DFT results

## amorphous InGaZnO4 of low density (5.24 g/cm³), Zn atom (neighbours O at 1.97, 1.97 and 2.02 Å; H at 1.64 Å; nearest metal Zn at 3.10 Å; 1.64 Å from the defect) at interstitial H (charge -1; as H on metal; nearest metals Zn at 1.6 Å, In at 2.0 Å, Ga at 2.9 Å, Ga at 3.1 Å and In at 3.3 Å)
LAK on r2SCAN geometries results
remark: such values missed their lab check; a learned potential made the glass; usually not the lowest form at this charge
nuclear quadrupole coupling constant C_Q of ⁶⁷Zn: 9.6 MHz
asymmetry η_Q of the quadrupole coupling tensor: 0.24